First-principles data

Compound & Case & Theory & Remark & Result \\
\hline
Si(100)-(2×1):Cl with one Cl per dimer atom & etch step (*Si)2(*SiCl)Si• + NF3(g) → (*Si)2(*SiCl)SiF + NF2(g) (the dangling bond taking F from NF3), lateral cell size: 1.18 nm² & HSE06-D3(BJ)//r2SCAN+rVV10 & its k-points omit Γ, so the gap may be too wide & theoretical HOMO–LUMO gap of the thin slab before the step, including surface states 1.48 eV; slab valence band maximum (VBM) including surface states, relative to vacuum, before reaction -6.32 eV; lowest unoccupied orbital energy of the initial slab on the absolute vacuum scale -4.84 eV; theoretical E$_{g}$ of the thin slab at the TS, surface states included 1.27 eV; theoretical thin-slab band gap including surface states after the reaction step and removal of any gaseous product 1.95 eV; E$_{HOMO}$ − E$_{vac}$ of the slab (after the step, any gaseous product desorbed) -6.61 eV \\
α-cristobalite SiO$_{2}$(101) at a single-silanol coverage of 4.9 groups/nm² & etch step (*O)3Si(OH) + H3PO4(g) → (*O)2Si(OH)(OPO(OH)2) + *OH (H3PO4 breaking the Si-O back bond), lateral cell size: 1.63 nm² & HSE06-D3(BJ)//r2SCAN+rVV10 & - & theoretical HOMO–LUMO gap of the thin slab before the step, including surface states 7.75 eV; slab valence band maximum (VBM) including surface states, relative to vacuum, before reaction -9.20 eV; lowest unoccupied orbital energy of the initial slab on the absolute vacuum scale -1.44 eV; theoretical E$_{g}$ of the thin slab at the TS, surface states included 7.46 eV; theoretical electronic band gap of the product-adsorbed thin slab, with surface states included 7.35 eV \\
amorphous Si3N4 with 4.3 NH2 and 4.3 NH per nm² & etch step (*N)2SiF2 + HF(g) + HF(g) → (*N)SiF3 + *NH + HF(g) (HF breaking the Si-N back bond, with a second HF as the proton's relay; once the site has reacted with 1 HF), at the Si that starts bonded to F at 1.59, F at 1.61, N at 1.73 and N at 1.75 Å, whose 1.73 Å bond breaks, 1.16 nm² cell & HSE06-D3(BJ)//r2SCAN+rVV10 & its edge-sharing tetrahedra may be unusually reactive; one patch of a glass that a learned potential made; one site of one small amorphous model; the surface is metastable, as it has a lower form & theoretical thin-slab band gap including surface states after the reaction step and removal of any gaseous product 4.72 eV; E$_{HOMO}$ − E$_{vac}$ of the slab (after the step, any gaseous product desorbed) -5.57 eV; lowest unoccupied energy level of the slab relative to vacuum after the reaction step and removal of any gaseous product -0.85 eV \\